DFT results

tetragonal Cu5SnGe in P4/mmm, no. 123; PET-OMat-S (machine-learned potential); elastic constant C44 37.59 GPa; Poisson's ratio (Hill average) 0.368; longitudinal speed of sound in a polycrystal 4.232 km/s; transverse speed of sound in a polycrystal 1.932 km/s; elastic Debye temperature 264.0 K
tetragonal CdHgZn2S4 in I-42m, no. 121; PET-MAD-S 1.6 (machine-learned potential); elastic constant C44 30.54 GPa; Poisson's ratio (Hill average) 0.351; longitudinal speed of sound in a polycrystal 4.234 km/s; transverse speed of sound in a polycrystal 2.028 km/s; elastic Debye temperature 240.6 K
Zr3TiC2Sn2 in P3m1; PET-MAD-S 1.6 (machine-learned potential); elastic constant C44 86.59 GPa; Poisson's ratio (Hill average) 0.211; longitudinal speed of sound in a polycrystal 5.611 km/s; transverse speed of sound in a polycrystal 3.394 km/s; elastic Debye temperature 431.5 K
rhombohedral Ti2GaAl3 in R-3m, no. 166; hybrid DFT (HSE06); elastic constant C44 103.3 GPa; Poisson's ratio (Hill average) 0.171; longitudinal speed of sound in a polycrystal 7.709 km/s; transverse speed of sound in a polycrystal 4.857 km/s; elastic Debye temperature 637.1 K
rhombohedral HgCd3S4 in R3m, no. 160; PET-OMat-S (machine-learned potential); elastic constant C44 15.29 GPa; Poisson's ratio (Hill average) 0.348; longitudinal speed of sound in a polycrystal 3.808 km/s; transverse speed of sound in a polycrystal 1.839 km/s; elastic Debye temperature 206.8 K
hexagonal CsIBr2 in P63/mmc, no. 194; DFT (r2SCAN); elastic constant C44 -0.55 GPa
rhombohedral Sc4AgHg2In in R-3m, no. 166; PET-OMat-S (machine-learned potential); elastic constant C44 27.73 GPa; Poisson's ratio (Hill average) 0.317; longitudinal speed of sound in a polycrystal 3.880 km/s; transverse speed of sound in a polycrystal 2.009 km/s; elastic Debye temperature 239.9 K
rhombohedral MoPt2Al4 in R-3m, no. 166; MACE-MPA-0 (machine-learned potential); elastic constant C44 84.16 GPa; highest zone-centre vibration of the computed cell 338.1 cm⁻¹; Poisson's ratio (Hill average) 0.297; longitudinal speed of sound in a polycrystal 5.667 km/s; transverse speed of sound in a polycrystal 3.042 km/s; elastic Debye temperature 405.1 K